Relaxed structures from a DFT study of the ligand transfer F* + HBr → Br* + HF, which hands Br to a top Si atom (originally bonded to 3 O and 1 F) on α-cristobalite SiO2(101) with 4.9 F per nm²

They can include metastable forms and reference structures, such as a clean host or a free molecule. Learned potentials proposed many of the starting structures, and made any amorphous part.

A slab (BrF8H9O56Si32), relaxed in r2SCAN+rVV10 with the first 40 atoms held:
106
Lattice="12.8567 0 0 -2.0524 12.6918 0 0 0 22.5" pbc="T T F"
H 7.08 2.814 6
H 3.353 5.987 6
H -0.375 9.16 6
H 8.755 12.333 6
H 1.73 0.184 6.474
H 10.859 3.357 6.474
H 7.132 6.53 6.474
H 3.405 9.703 6.474
O 5.86 1.102 7.332
O 2.133 4.275 7.332
O 11.262 7.448 7.332
O 7.535 10.621 7.332
Si 6.589 2.542 7.355
Si 2.862 5.715 7.355
Si -0.866 8.888 7.355
Si 8.264 12.061 7.355
Si 2.254 0.295 7.843
O 9.267 0.518 7.774
Si 11.383 3.467 7.843
O 5.539 3.691 7.774
Si 7.656 6.64 7.843
O 1.812 6.864 7.774
Si 3.929 9.813 7.843
O 10.941 10.037 7.774
O 0 2.816 7.898
O 9.129 5.989 7.898
O 5.402 9.162 7.898
O 1.675 12.335 7.898
Si 5.232 0.017 8.345
O 2.383 1.84 8.29
Si 1.505 3.19 8.345
O 11.512 5.013 8.29
Si 10.634 6.363 8.345
O 7.785 8.186 8.29
Si 6.907 9.536 8.345
O 4.058 11.358 8.29
O 7.806 2.577 8.414
O 4.078 5.75 8.414
O 0.351 8.923 8.414
O 9.481 12.096 8.414
Si 9.104 1.719 8.845
Si 5.376 4.891 8.846
Si 1.65 8.065 8.844
Si 10.779 11.238 8.845
O 10.407 2.674 8.866
O 6.681 5.846 8.865
O 2.953 9.02 8.865
O -0.775 12.193 8.865
O 5.261 0.648 9.832
O 1.537 3.817 9.834
O 10.667 6.987 9.837
O 6.935 10.162 9.834
O 8.902 1.123 10.329
O 5.171 4.3 10.332
O 1.449 7.473 10.329
O 10.577 10.644 10.331
Si 4.698 0.379 11.319
O 0.222 2.115 11.313
Si 0.977 3.544 11.321
O 9.346 5.286 11.308
Si 10.097 6.716 11.321
O 5.636 8.454 11.322
Si 6.376 9.89 11.323
O 1.897 11.639 11.312
O 3.655 1.54 11.723
O -0.064 4.71 11.724
O 9.063 7.884 11.725
O 5.334 11.052 11.729
Si 9.505 1.28 11.821
Si 5.775 4.449 11.825
Si 2.057 7.637 11.819
Si -1.674 10.801 11.822
O 10.975 0.618 11.899
O 7.246 3.787 11.893
O 3.523 6.971 11.894
O -0.205 10.138 11.897
O 9.653 2.836 12.23
O 5.92 6.002 12.245
O 2.204 9.192 12.226
O -1.53 12.356 12.233
Si 12.484 0.997 12.308
Si 8.754 4.167 12.304
Si 5.031 7.339 12.318
Si 1.304 10.521 12.307
O 5.91 0.409 12.384
O 2.18 3.577 12.393
O 11.298 6.736 12.4
O 7.59 9.932 12.387
O 8.515 0.513 12.831
Si 3.491 2.733 12.802
O 4.798 3.667 12.833
Si -0.23 5.915 12.782
O 1.05 6.881 12.821
Si 8.897 9.084 12.793
O 10.196 10.031 12.834
Si 5.165 12.255 12.793
F 12.529 1.566 13.773
F 8.802 4.735 13.769
F 5.084 7.913 13.779
F 1.346 11.084 13.773
F 3.283 2.117 14.226
F -0.389 5.32 14.23
F 8.694 8.487 14.227
F 4.961 11.665 14.229
H 1.672 5.257 15.339
Br 3.063 5.528 15.451

A slab (BrF8H9O56Si32), relaxed in r2SCAN+rVV10 with the first 40 atoms held:
106
Lattice="12.8567 0 0 -2.0524 12.6918 0 0 0 22.5" pbc="T T F"
H 7.08 2.814 6
H 3.353 5.987 6
H -0.375 9.16 6
H 8.755 12.333 6
H 1.73 0.184 6.474
H 10.859 3.357 6.474
H 7.132 6.53 6.474
H 3.405 9.703 6.474
O 5.86 1.102 7.332
O 2.133 4.275 7.332
O 11.262 7.448 7.332
O 7.535 10.621 7.332
Si 6.589 2.542 7.355
Si 2.862 5.715 7.355
Si -0.866 8.888 7.355
Si 8.264 12.061 7.355
Si 2.254 0.295 7.843
O 9.267 0.518 7.774
Si 11.383 3.467 7.843
O 5.539 3.691 7.774
Si 7.656 6.64 7.843
O 1.812 6.864 7.774
Si 3.929 9.813 7.843
O 10.941 10.037 7.774
O 0 2.816 7.898
O 9.129 5.989 7.898
O 5.402 9.162 7.898
O 1.675 12.335 7.898
Si 5.232 0.017 8.345
O 2.383 1.84 8.29
Si 1.505 3.19 8.345
O 11.512 5.013 8.29
Si 10.634 6.363 8.345
O 7.785 8.186 8.29
Si 6.907 9.536 8.345
O 4.058 11.358 8.29
O 7.806 2.577 8.414
O 4.078 5.75 8.414
O 0.351 8.923 8.414
O 9.481 12.096 8.414
Si 9.103 1.719 8.846
Si 5.377 4.892 8.844
Si 1.649 8.065 8.845
Si 10.778 11.238 8.845
O 10.408 2.673 8.865
O 6.681 5.847 8.865
O 2.953 9.02 8.865
O -0.774 12.192 8.865
O 5.265 0.644 9.834
O 1.539 3.814 9.837
O 10.663 6.988 9.835
O 6.934 10.167 9.833
O 8.899 1.127 10.331
O 5.176 4.3 10.328
O 1.448 7.471 10.331
O 10.577 10.641 10.329
Si 4.705 0.365 11.32
O 0.22 2.105 11.303
Si 0.969 3.536 11.321
O 9.369 5.27 11.318
Si 10.105 6.709 11.323
O 5.629 8.455 11.305
Si 6.373 9.89 11.32
O 1.903 11.625 11.309
O 3.66 1.526 11.726
O -0.067 4.701 11.728
O 9.06 7.867 11.731
O 5.326 11.043 11.733
Si 9.503 1.27 11.825
Si 5.783 4.458 11.819
Si 2.054 7.623 11.823
Si -1.677 10.794 11.821
O 10.975 0.611 11.89
O 7.25 3.795 11.889
O 3.523 6.962 11.896
O -0.206 10.134 11.896
O 5.929 6.011 12.234
O 2.197 9.178 12.238
O -1.53 12.349 12.235
Si 12.482 0.99 12.302
O 9.644 2.821 12.251
Si 8.758 4.161 12.315
Si 5.033 7.342 12.305
Si 1.303 10.511 12.306
O 5.91 0.399 12.391
O 2.169 3.555 12.401
O 11.318 6.75 12.387
O 7.585 9.918 12.384
O 8.528 0.481 12.829
Si 3.497 2.732 12.784
O 4.778 3.696 12.818
Si -0.232 5.903 12.794
O 1.067 6.85 12.832
Si 8.893 9.073 12.793
O 10.192 10.022 12.829
Si 5.166 12.245 12.804
F 12.529 1.564 13.765
F 8.809 4.741 13.775
F 5.076 7.917 13.767
F 1.347 11.088 13.768
F 3.336 2.135 14.231
F -0.433 5.309 14.229
F 8.692 8.486 14.23
F 4.952 11.643 14.234
H 5.474 1.965 15.354
Br 6.822 2.412 15.429

A slab (BrF7H8O56Si32), relaxed in r2SCAN+rVV10 with the first 40 atoms held:
104
Lattice="12.8567 0 0 -2.0524 12.6918 0 0 0 22.5" pbc="T T F"
H 7.08 2.814 6
H 3.353 5.987 6
H -0.375 9.16 6
H 8.755 12.333 6
H 1.73 0.184 6.474
H 10.859 3.357 6.474
H 7.132 6.53 6.474
H 3.405 9.703 6.474
O 5.86 1.102 7.332
O 2.133 4.275 7.332
O 11.262 7.448 7.332
O 7.535 10.621 7.332
Si 6.589 2.542 7.355
Si 2.862 5.715 7.355
Si -0.866 8.888 7.355
Si 8.264 12.061 7.355
Si 2.254 0.295 7.843
O 9.267 0.518 7.774
Si 11.383 3.467 7.843
O 5.539 3.691 7.774
Si 7.656 6.64 7.843
O 1.812 6.864 7.774
Si 3.929 9.813 7.843
O 10.941 10.037 7.774
O 0 2.816 7.898
O 9.129 5.989 7.898
O 5.402 9.162 7.898
O 1.675 12.335 7.898
Si 5.232 0.017 8.345
O 2.383 1.84 8.29
Si 1.505 3.19 8.345
O 11.512 5.013 8.29
Si 10.634 6.363 8.345
O 7.785 8.186 8.29
Si 6.907 9.536 8.345
O 4.058 11.358 8.29
O 7.806 2.577 8.414
O 4.078 5.75 8.414
O 0.351 8.923 8.414
O 9.481 12.096 8.414
Si 9.104 1.719 8.844
Si 5.376 4.892 8.846
Si 1.649 8.064 8.845
Si 10.779 11.238 8.846
O 10.408 2.674 8.866
O 6.68 5.847 8.865
O 2.952 9.02 8.865
O -0.774 12.193 8.865
O 5.265 0.644 9.833
O 1.533 3.818 9.833
O 10.665 6.991 9.834
O 6.937 10.167 9.833
O 8.901 1.126 10.33
O 5.175 4.301 10.332
O 1.448 7.47 10.33
O 10.581 10.647 10.333
Si 4.696 0.395 11.321
O 0.221 2.135 11.337
Si 0.977 3.563 11.325
O 9.344 5.303 11.324
Si 10.1 6.731 11.322
O 5.615 8.475 11.315
Si 6.37 9.904 11.32
O 1.877 11.665 11.332
O 3.672 1.583 11.699
O -0.058 4.735 11.721
O 9.065 7.903 11.718
O 5.333 11.073 11.72
Si 9.504 1.291 11.822
Si 5.775 4.466 11.825
Si 2.05 7.642 11.821
Si -1.679 10.813 11.828
O 10.973 0.628 11.899
O 7.243 3.8 11.907
O 3.516 6.974 11.907
O -0.212 10.147 11.917
O 9.651 2.848 12.226
O 5.925 6.024 12.225
O 2.201 9.201 12.212
O -1.531 12.37 12.232
Si 12.48 1.008 12.319
Si 8.753 4.178 12.313
Si 5.027 7.354 12.309
Si 1.3 10.528 12.316
O 5.905 0.422 12.389
O 2.192 3.607 12.386
O 11.307 6.765 12.392
O 7.576 9.935 12.391
O 8.512 0.528 12.834
Si 3.491 2.747 12.813
O 4.784 3.711 12.844
Si -0.234 5.929 12.794
O 1.055 6.889 12.838
Si 8.89 9.097 12.792
O 10.181 10.054 12.837
Si 5.163 12.27 12.792
F 12.509 1.56 13.79
F 8.803 4.736 13.782
F 5.078 7.918 13.776
F 1.358 11.067 13.791
F -0.43 5.326 14.226
F 8.69 8.492 14.223
F 4.961 11.671 14.225
Br 3.201 1.88 14.784
